Computed values

With HSE06 ΔSCF on r2SCAN+rVV10 geometries, we obtain for a C atom (in CH3; bonded to 3 H, and to Si of the surface) of reacted InMe3 (split into C2H6ClIn (with Cl from the slab, with no bond to the surface) and CH3 (on Si)) on (2×1)-reconstructed Si(100) surface with each dimer atom capped by one Cl (coverage 0.85 per nm²) (remark: not checked against measurements; other products may be lower) a C 1s core-electron binding energy shift (ΔCEBE) from C attached to 3 H and one In in gaseous Me3In of 0.09 eV.
With HISS, we obtain for an interstitial O2 molecule in amorphous In-Ga oxide (In:Ga = 1:2) (at a site beside a void where it rests at charge 0 as a triplet O2 molecule, with O bonded to In at 2.61 Å, and O bonded to no metal, Fermi level at the conduction band minimum, against O2 gas) (remark: a learned potential made the glass; not checked against measurements, and a related check on crystals missed; without dispersion; one site in one model) an E_f (q = 0) of 0.86 eV, an E_f (q = -1) of -0.37 eV and an E_f (q = -2) of -1.51 eV.
With transition-state theory on r2SCAN+rVV10 (no better than guessing on published processes), we obtain for the initial uptake of tetrakis(dimethylamido)hafnium after the inhibitor pivalic acid (100 Pa; a layer with a one-molecule gap in each cell wherever it stays) on bare Cu(111) surface relative to amorphous SiO₂ with 4.1 OH nm⁻² (precursor at 10 Pa) (remark: this method missed its lab check on sticking probabilities; first steps on ideal surfaces, not a film's selectivity; one patch of a glass that a learned potential made; the slab has a lower form; this approach missed its lab check on selectivity; uptake on Cu(111) is rough; uptake on SiO2 is rough) a log10 of the ratio of the uptake rate on Cu(111) to that on SiO₂ at 250 °C of -3.2.
With r2SCAN, we obtain for a C interstitial defect in monoclinic HfO₂ (P2₁/c) (net spin 1 μB at charge -3 and 0 μB at charge -4, in a metastable form at charge -3) (remark: one charge is never the lowest (negative U); the same atoms are lower as another defect; the host also self-traps holes; such values missed their lab check) a FWHM at 0 K of the luminescence from hole capture by a centre of charge -4 of 0.46 eV.
Calculations on a Zn atom (bonded to 4 O at 1.90 to 2.16 Å) in InGaZnO₄ (amorphous, low density, 5.53 g/cm³) (defect-free, quenched sample 7) with HSE06 on r2SCAN geometries (remark: such values missed their lab check; a learned potential made the glass) yield a ⁶⁷Zn quadrupole coupling constant (C_Q) of 32.1 MHz.
Calculations on gaseous SiEtF2 (name: ethyldifluorosilicon) with CCSD(T)//ωB97X-D3(BJ) (remark: not checked against measurements) yield a first vertical ionization energy of 8.71 eV, an adiabatic ionization energy of 7.50 eV, a vertical electron affinity of 0.97 eV and a first VDE of the corresponding monoanion of 2.23 eV.
With r2SCAN+rVV10, we obtain for H2 adsorbed on β-Si3N4(0001) with 6.0 OH and 6.0 NH per nm², carrying the product of O-H* + Ru(tmm)(CO)3 → O-Ru(CO)3(tmm·H)* (1.50 nm² cell) (remark: the slab has a lower form) a Δμ per cell on adsorption (positive for positive end outward) of 0.00 e Å, a ZPE correction to the adsorption energy of 0.06 eV and a molar entropy of adsorption (harmonic) at 250 °C and 1 bar of -71 J/(mol K).
Calculations on the gas-phase dissociative ionization e⁻ + SnH3(SiMe3) → SnH3 + SiMe3⁺ + 2 e⁻ with r2SCAN-D4//ωB97X-D3(BJ) (remark: not checked against measurements) yield a thermodynamic threshold energy at 0 K of 9.03 eV.
Calculations on a free pair of neutral titanium and tin atoms (lowest electronic state found, relative to the separate atoms) with scalar-relativistic r2SCAN (remark: not checked against measurements) yield an interatomic potential energy U(r) at r = 0.25 Å of 11222.1 eV, an interatomic potential energy U(r) at r = 0.3 Å of 7270.9 eV, an interatomic potential energy U(r) at r = 0.35 Å of 4898.3 eV, an interatomic potential energy U(r) at r = 0.4 Å of 3432.2 eV, an interatomic potential energy U(r) at r = 0.45 Å of 2485.4 eV and an interatomic potential energy U(r) at r = 0.5 Å of 1851.6 eV.
With r2SCAN+rVV10, we obtain for Gd-doped wurtzite AlN with Gd on 25% of cation sites (stress-free, one quasi-random Al36Gd12N48 cell, single domain) (remark: not checked against measurements) a stiffness coefficient C11 of 279 GPa, a stiffness coefficient C12 of 130 GPa, a stiffness coefficient C13 of 116 GPa, a stiffness coefficient C33 of 272 GPa and a stiffness coefficient C44 of 80 GPa.
Calculations on the gas-phase dissociative ionization e⁻ + ZnEt(tBu) → ZnEt + tBu⁺ + 2 e⁻ with PBE0-D3(BJ)//ωB97X-D3(BJ) (remark: not checked against measurements) yield a thermodynamic threshold energy at 0 K of 9.04 eV.
With DD-RSH-CAM, we obtain for substitutional W on the Al site in α-Al₂O₃ (R3̄c) (remark: spin-orbit coupling matters here, and is left out; less sure for a partly filled d or f shell; the host's gap may be too wide) a (3+/2+) level relative to the valence band maximum of 3.27 eV, a (3+/2+) level's depth below the conduction band minimum of 6.71 eV, a (2+/+) level relative to the valence band maximum of 4.18 eV, a (2+/+) level's depth below the conduction band minimum of 5.80 eV, a (+/0) level relative to the valence band maximum of 5.35 eV and a (+/0) level's depth below the conduction band minimum of 4.63 eV.
With LAK on r2SCAN geometries, we obtain for an O atom (bonded to 1 In and 4 Zn; 4.00 Å from the defect) at an O vacancy holding one H (charge +1; as H on metal; the missing O was bonded to 1 In and 3 Zn; nearest metals Zn at 1.9 Å, Zn at 2.0 Å, Zn at 2.2 Å, In at 2.4 Å and Zn at 3.0 Å) in amorphous In-Zn oxide (In:Zn = 1:1) (remark: such values missed their lab check; a learned potential made the glass) an electric quadrupole coupling constant C_Q of the O-17 nucleus of 2.71 MHz.
With RPBE + transition-state theory with r2SCAN vibrations, we obtain for Al₃Nb (I4/mmm) (0.2 at.% excess Al, D022 structure) (remark: the same calculation in r2SCAN missed its lab check on diffusion in compounds; leaves out a mechanism that could be faster; a lower path may exist) an E_a of Nb net-transport diffusivity (not tracer) at 300 °C, ∥ c of 5.38 eV, a log₁₀(D_c / cm² s⁻¹) for net Nb transport at 100 °C (non-tracer) of -72.5, a log₁₀(D_c / cm² s⁻¹) for net Nb transport at 300 °C (non-tracer) of -47.2 and a log₁₀(D_c / cm² s⁻¹) for net Nb transport at 400 °C (non-tracer) of -40.1.
With transition-state theory on optB88-vdW//r2SCAN+rVV10, we obtain for the reaction Ru(EtCp)(dmpd) → Ru(dmpd)* + EtCp* (Ru(EtCp)(dmpd) = (2,4-dimethylpentadienyl)(ethylcyclopentadienyl)ruthenium) at a full inhibitor layer of butylphosphonic acid (bound by BuPO3H2 → PC4H10O3* + ½ H2; 5.6 per nm²) on bare TiN(100) surface (1.78 nm² cell, gas at 10 Pa) (remark: not checked against measurements; a surface atom is drawn up, over an unknown barrier; from a constrained structure, not a true saddle; its electronic state is in doubt; with estimated vibrations) a log10 of the rate constant from the adsorbed state in s⁻¹ at 250 °C of -92.3.
With transition-state theory on HSE06-D3(BJ)//r2SCAN+rVV10, we obtain for bis(2,4-dimethylpentadienyl)ruthenium adsorbed on a-MoO₃ with 4.1 OH/nm² (Mo native oxide model) (1.46 nm² cell, gas at 10 Pa) (remark: not checked against measurements; a structure isn't fully relaxed; includes a surface proton's move; its electronic state is in doubt; one patch of a glass that a learned potential made; with estimated vibrations) a log10 of the equilibrium site occupancy (fraction of sites) by the intact molecule at 250 °C, neglecting reactions of -5.4.